Computed values

Compound	Space group	Theory	Result
Ce5Hf2O12	C2/m	r²SCAN+U	electrons per atom (filled shells, Ce 5d) 1.2; band centre from the Fermi level (filled shells, Ce 5d) -4.48 eV; electrons per atom (filled shells, Ce 4f) 1.1; band centre from the Fermi level (filled shells, Ce 4f) -0.75 eV; electrons per atom (filled shells, Hf 5d) 1.7; band centre from the Fermi level (filled shells, Hf 5d) -5.37 eV
S7 Tb5	No. 12	r²SCAN	electrons per atom (filled shells, Tb 5d) 1.9; electrons per atom (filled shells, S 3p) 4.7; band centre from the Fermi level (filled shells, S 3p) -4.36 eV
Ge1 Se1 Th2	No. 166	r²SCAN+rVV10	electrons per atom (filled shells, Th 6d) 2.7; band centre from the Fermi level (filled shells, Th 6d) -2.88 eV; electrons per atom (filled shells, Th 5f) 0.5; band centre from the Fermi level (filled shells, Th 5f) -1.75 eV; electrons per atom (filled shells, Ge 4s) 1.2; band centre from the Fermi level (filled shells, Ge 4s) -8.32 eV
Cu1 Ga2 Li4 Zn1	No. 115	r²SCAN	electrons per atom (filled shells, Cu 3d) 9.7; band centre from the Fermi level (filled shells, Cu 3d) -3.04 eV; electrons per atom (filled shells, Zn 3d) 10; band centre from the Fermi level (filled shells, Zn 3d) -7.36 eV; electrons per atom (filled shells, Ga 4s) 1.4; band centre from the Fermi level (filled shells, Ga 4s) -6.33 eV
Rh3InC	Pm-3m	r²SCAN	electrons per atom (filled shells, Rh 4d) 8.1; band centre from the Fermi level (filled shells, Rh 4d) -2.85 eV; electrons per atom (filled shells, In 5s) 1.1; band centre from the Fermi level (filled shells, In 5s) -6.95 eV; electrons per atom (filled shells, In 5p) 1.9; band centre from the Fermi level (filled shells, In 5p) -3.99 eV
Cr1 Pt2 Rh8	No. 12	r²SCAN	electrons per atom (filled shells, Cr 3d) 4.8; band centre from the Fermi level (filled shells, Cr 3d) -2.38 eV; electrons per atom (filled shells, Rh 4d) 8.2; band centre from the Fermi level (filled shells, Rh 4d) -3.03 eV; electrons per atom (filled shells, Pt 5d) 8.8; band centre from the Fermi level (filled shells, Pt 5d) -3.83 eV
Ge1 Lu1 Ti1	No. 129	r²SCAN	electrons per atom (filled shells, Lu 5d) 2.1; band centre from the Fermi level (filled shells, Lu 5d) -2.29 eV; electrons per atom (filled shells, Lu 4f) 14; band centre from the Fermi level (filled shells, Lu 4f) -4.83 eV; electrons per atom (filled shells, Ti 3d) 2.9; band centre from the Fermi level (filled shells, Ti 3d) -1.46 eV
Cu1 La1 Rh1	No. 187	r²SCAN	electrons per atom (filled shells, Cu 3d) 9.7; band centre from the Fermi level (filled shells, Cu 3d) -3.12 eV
Hf5 Sb1	No. 12	r²SCAN	electrons per atom (filled shells, Hf 5d) 3.1; band centre from the Fermi level (filled shells, Hf 5d) -1.65 eV; electrons per atom (filled shells, Sb 5s) 1.4; band centre from the Fermi level (filled shells, Sb 5s) -10.55 eV; electrons per atom (filled shells, Sb 5p) 3.6; band centre from the Fermi level (filled shells, Sb 5p) -3.96 eV
I6 In1 Na1 Tl2	No. 146	r²SCAN+rVV10	electrons per atom (filled shells, Tl 6s) 2.0; band centre from the valence band top (filled shells, Tl 6s) -3.82 eV; electrons per atom (filled shells, Tl 6p) 0.9; electrons per atom (filled shells, In 5s) 1.0; band centre from the valence band top (filled shells, In 5s) -5.69 eV; electrons per atom (filled shells, In 5p) 1.7
Cu2HgGeSeS3	Cm	r²SCAN	electrons per atom (filled shells, Cu 3d) 9.8; band centre from the valence band top (filled shells, Cu 3d) -1.90 eV; electrons per atom (filled shells, Hg 5d) 10; band centre from the valence band top (filled shells, Hg 5d) -7.33 eV; electrons per atom (filled shells, Ge 4s) 1.3; band centre from the valence band top (filled shells, Ge 4s) -10.67 eV
Li3 Pa1 Te6 Ti2	No. 12	r²SCAN+rVV10	electrons per atom (filled shells, Pa 6d) 2.9; electrons per atom (filled shells, Pa 5f) 1.8; band centre from the Fermi level (filled shells, Pa 5f) -1.44 eV; electrons per atom (filled shells, Ti 3d) 2.8; band centre from the Fermi level (filled shells, Ti 3d) -1.71 eV; electrons per atom (filled shells, Te 5s) 1.7